When potassium pentafluoroantimonate (K2SbF5) [Cmcm] is calculated with r²SCAN, the conduction-band effective mass is 1.30 m₀.
When SrPb2Br6 [C2/m] is calculated with r2SCAN+rVV10, the conduction-band effective mass is 0.57 m₀.
We ran r2SCAN+U on BaK2MnO8V2 [P-3m1] and found that its conduction-band effective mass is 3.80 m₀.
When Li2HfBr6 [P-31m] is calculated with r2SCAN+rVV10, the conduction-band effective mass is 3.10 m₀.
When Np2S6TiTl3 [C2/m] is calculated with r²SCAN, the conduction-band effective mass is 1.00 m₀.
We ran r²SCAN on K4O5Rb2Zn2 [C2/m] and found that its conduction-band effective mass is 0.45 m₀.
We ran r2SCAN+rVV10 on Rb2NaBiBr6 [P21/c] and found that its conduction-band effective mass is 0.84 m₀.
When Rb2PtTeSe [Imm2] is calculated with r2SCAN+rVV10, the conduction-band effective mass is 0.56 m₀.
When YVNi2Sn2 [Pmn21] is calculated with r²SCAN, the conduction-band effective mass is 1.30 m₀.
We ran r2SCAN+rVV10 on AlBa2S5Y [Cmc21] and found that its conduction-band effective mass is 0.50 m₀.
When C22H32Na2O16 [P-1] is calculated with r2SCAN+rVV10, the conduction-band effective mass is 7.40 m₀.
When Sr3PbS4 [Pmmm] is calculated with r2SCAN+rVV10, the conduction-band effective mass is 0.28 m₀.
We ran r²SCAN on BiGa2S4 [P4/nnc] and found that its conduction-band effective mass is 3.00 m₀.
When CsF8GaSn2 [P-1] is calculated with r²SCAN, the conduction-band effective mass is 0.81 m₀.
When C12H20N2O6 [P-1] is calculated with r2SCAN+rVV10, the conduction-band effective mass is 2.30 m₀.
When Gd2Si4CN6 [P21/c] is calculated with r²SCAN, the conduction-band effective mass is 13.00 m₀.
We ran r2SCAN+rVV10 on La2Se5Th [Pnma] and found that its conduction-band effective mass is 0.80 m₀.
When C18H15ClO4 [P21] is calculated with r2SCAN+rVV10, the conduction-band effective mass is 14.00 m₀.
When C11H14O3S2 [P21] is calculated with r2SCAN+rVV10, the conduction-band effective mass is 10.00 m₀.
When Cl4CrCs2F2 [C2/m] is calculated with r2SCAN+U+rVV10, the conduction-band effective mass is 9.80 m₀.
When marcasite-type osmium diphosphide [Pnnm] is calculated with r²SCAN, the conduction-band effective mass is 0.75 m₀.
We ran r2SCAN+rVV10 on C4H6O7Sr [P21] and found that its conduction-band effective mass is 7.90 m₀.
We ran r2SCAN+U on Ba3O9U2V [P-3m1] and found that its conduction-band effective mass is 4.30 m₀.
We ran r²SCAN on Cu2CdSiSe3S [Cm] and found that its conduction-band effective mass is 0.15 m₀.
We ran r2SCAN+U on Cs2F6RbTi [P-1] and found that its conduction-band effective mass is 18.00 m₀.
When Br6KNb [F-43m] is calculated with r2SCAN+rVV10, the conduction-band effective mass is 1.40 m₀.
When CrVAsO6 [P42nm] is calculated with r2SCAN+U, the conduction-band effective mass is 3.80 m₀.
When C2HN3PbS [Pbca] is calculated with r2SCAN+rVV10, the conduction-band effective mass is 0.57 m₀.
We ran r2SCAN+U on CaV4O6 [P21/m] and found that its conduction-band effective mass is 3.00 m₀.
We ran r2SCAN+rVV10 on CaGe2Na4Se6 [C2] and found that its conduction-band effective mass is 0.72 m₀.
We ran r²SCAN on H8IrLi2Pr [P-3m1] and found that its conduction-band effective mass is 0.62 m₀.
We ran r2SCAN+U on MnNa4O6Zn [C2] and found that its conduction-band effective mass is 6.10 m₀.